According to DD-r2SCANH with spin-orbit coupling, TaLiO2 in P6_3/mmc has a theoretical band gap of 2.7 eV.
According to PBEsol, a (100)-oriented half-Heusler SnRhTi surface has a work function of 4.2 eV.
According to r2SCAN0, tetragonal BaO2 in I4/mmm has a magnetic moment of 0.0 μB/atom.
At the r2SCAN level, a (100)-oriented Sc2N surface in Fd-3m shows a surface energy of 1.3 J/m2.
At the r2SCAN level, high-temperature Ir2LaSi2 shows a density of 10.93 g/cm³, an energy above competing phases of 22 meV/atom, a cohesive energy of 6.61 eV/atom and a states at Fermi level of 0.54 per eV per atom.
At the r2SCAN+rVV10 level, Zn3Cd12PbSe16 in I-43m shows a density of 5.65 g/cm³, an energy above competing phases of 32 meV/atom and a cohesive energy of 2.81 eV/atom.
At the r2SCAN with the RPA's correction level, a neutral N vacancy in Mg3MoN4 in Pmn21 shows an energy of a vacancy of N with the RPA's correction of 3.44 eV.
At the r2SCAN level, the (011) surface of gasparite-(La) (LaAsO4) shows a surface energy of 0.6 J/m2.